Computed values

RPBE//rev-vdW-DF2 predicts that the reaction Ru(CH2CHCHCH2)(PhEt)* → Ru(cyclo[C(CH2CH2)CHCHCHCHCH])(CH2CHCHCH2)* + H* on Ru(10-15) precovered with 1.2 PhEt per nm² (1.69 nm² cell, PhEt: ethylbenzene) (remark: an adsorbate's ring lies on the surface, and has nearly left its metal; the barrier may be too high, as the path starts above the reactants' lowest state) has an activation energy from the adsorbed reactant of 1.61 eV.
optB88-vdW//rev-vdW-DF2 predicts that the reaction Si2Cl6* → SiCl2SiCl3* + Cl* on Si-terminated CoSi2(111) precovered with 3.6 CO per nm² (1.12 nm² cell) (remark: the same calculation in rev-vdW-DF2 missed its lab check on clean surfaces' barriers) has an activation energy from the adsorbed reactant of 1.29 eV, an E$_{TS}$ − E(gas-phase reactant) of 0.46 eV and a transition-state energy relative to that on the clean surface, both referenced to the gas phase of 0.17 eV.
r2SCAN+rVV10//rev-vdW-DF2 gives H scission step BHOC(CF$_3$)(CHC(CF$_3$)(O))* → BOC(CF$_3$)(CHC(CF$_3$)(O))* + H* on the (100) facet of Ir (remark: the same calculation in rev-vdW-DF2 missed its lab check; the saddle is mainly another motion than the bond's breaking) an activation energy from the adsorbed reactant of 0.09 eV.
optB88-vdW//rev-vdW-DF2 gives CH$_3$C(O)CHC(CH$_2$)O* dissociation to CH$_2$C(O)CHC(CH$_2$)O* + H* at the (100) surface of rhodium (remark: the same calculation in rev-vdW-DF2 missed its lab check) an activation energy from the adsorbed reactant of 0.34 eV.
optB88-vdW//rev-vdW-DF2 gives the decomposition of *CH$_3$OH to *CH$_3$ and *OH on CO-modified Mo(110) (CO coverage 7.1 nm⁻²) (1.12 nm² cell) (remark: the same calculation in rev-vdW-DF2 missed its lab check on clean surfaces' barriers; a lower path, on which other bonds change too, may exist) an activation energy from the adsorbed reactant of 1.22 eV, a reverse activation barrier from the separately adsorbed products of 2.63 eV and a transition-state energy relative to that on the clean surface, both referenced to the gas phase of -0.23 eV.
rev-vdW-DF2 predicts that the reaction AlH(dmap)* → Al(dmap)* + H* on Al-terminated Ni2Al3(10-11) (dmap: 1-dimethylamino-2-propoxide) (remark: this method missed its lab check) has an activation energy from the adsorbed reactant of 0.49 eV.
rev-vdW-DF2 predicts that bond scission in SiClI$_3$* yielding SiClI$_2$* + I* on Si-terminated HfSi(210) (axes chosen so that b < c < a) (remark: this method missed its lab check; an adsorbate has partly split; a pose with a barely broken bond is lower; it probably has a faster way to split) has an activation energy from the adsorbed reactant of 0.04 eV.
RPBE//rev-vdW-DF2 gives the elementary step SiBrI$_3$* + * → SiBrI$_2$* + I* on Mo$_5$Si$_3$(110) with Si termination (remark: the barrier may be too low, as DFT didn't follow the whole path) an activation energy from the adsorbed reactant of 0.35 eV and an E$_{TS}$ − E(gas-phase reactant) of -0.33 eV.
r2SCAN+rVV10//rev-vdW-DF2 predicts that the reaction SiCH3* → CH3* + Si* on Si-terminated NiSi2(111) precovered with 5.2 CH3 per nm² (1.15 nm² cell) (remark: the same calculation in rev-vdW-DF2 missed its lab check on clean surfaces' barriers) has an activation energy from the adsorbed reactant of 1.20 eV, a reverse activation barrier from the separately adsorbed products of 1.33 eV and a transition-state energy relative to that on the clean surface, both referenced to the gas phase of 0.14 eV.
rev-vdW-DF2 gives the reaction NiCp(NO)* → Ni(Cp)* + NO* on Ni-terminated δ-Ni2Si(100) (axes b < a < c) precovered with 3.8 Cl per nm² (1.05 nm² cell) (remark: this method missed its lab check on clean surfaces' barriers; the layer rearranges into a higher form than its reference, and a lower one may exist; an adsorbate's ring lies on the surface, and has nearly left its metal) an activation energy from the adsorbed reactant of 0.58 eV.
optB88-vdW//rev-vdW-DF2 gives bond scission in adsorbed SiH$_3$F yielding SiH$_3$* + F* on the Ni/Si termination of NiSi(010) (Miller indices for b < a < c) (remark: the same calculation in rev-vdW-DF2 missed its lab check) an activation energy from the adsorbed reactant of 0.64 eV and an E$_{TS}$ − E(gas-phase reactant) of -0.14 eV.
optB88-vdW//rev-vdW-DF2 gives CoCl$_2$(ad) → CoCl(ad) + Cl(ad) on Al/Co-terminated CoAl(110) precovered with 14.3 × 10¹⁴ Al atoms/cm² (0.91 nm² cell) (remark: the same calculation in rev-vdW-DF2 missed its lab check on clean surfaces' barriers; an adsorbed state may be short-lived; it may split as it lands) an activation energy from the adsorbed reactant of 0.21 eV.
r2SCAN+rVV10//rev-vdW-DF2 gives the reaction AlH2(N(CH3)3)* → AlH(N(CH3)3)* + H* on Al/Ru-terminated RuAl(110) (remark: the same calculation in rev-vdW-DF2 missed its lab check; the slab's lower magnetic state isn't used) an activation energy from the adsorbed reactant of 0.03 eV.
RPBE//rev-vdW-DF2 predicts that the reaction PFO* → PO* + F* on Co(0001) has an activation energy from the adsorbed reactant of 0.74 eV.
optB88-vdW//rev-vdW-DF2 gives the reaction NiCl2* → NiCl* + Cl* on Al/Ni-terminated NiAl(110) precovered with 5.3 C2H5 per nm² (0.94 nm² cell) (remark: the same calculation in rev-vdW-DF2 missed its lab check on clean surfaces' barriers; the layer rearranges into a lower form than its reference; the layer has a lower arrangement that the search missed; the saddle has no imaginary mode on a rigid slab; counts from the reactant's rearranged layer; the top may be too high, as its layer is in a higher form than the reactant's) an activation energy from the adsorbed reactant of 0.34 eV.
r2SCAN+rVV10//rev-vdW-DF2 gives the reaction Sc(cyclo[CCHCHCHCH])Cp2* → ScCp2* + cyclo[CCHCHCHCH]* on Sc/Si-terminated ScSi(010) (axes c < a < b) (remark: the same calculation in rev-vdW-DF2 missed its lab check; an adsorbate's ring lies on the surface, and has nearly left its metal; the saddle has no imaginary mode on a rigid slab; the barrier may be too low, as DFT didn't follow the whole path) an activation energy from the adsorbed reactant of 0.95 eV.